Crystal & Space group & Case & Method & Result \\
\hline
orthorhombic SnF2 (tin difluoride) & No. 19 & neutral copper at an interstitial site, 24-atom supercell & DFT-LDA & largest host-atom relaxation distance 2.267 Å \\
anatase-type zirconium(IV) oxide(110) surface & No. 141 & 5.6 Å thick film & DFT (PBEsol) & mean nearest-neighbour distance 1.954 Å; slab thickness d between the centres of the outermost atoms 4.577 Å; closest atom–atom distance 1.930 Å \\
trigonal TiSiC2(11-20) surface & No. 156 & 8.0 Å thick film & vdW-DF-C09 & theoretical direct band gap 0.691 eV \\
TiMoCN & P3m1 & F substituting for C (site 2 of 2), 1 in 8 & DFT (PBEsol) & substitution energy -2.26 eV \\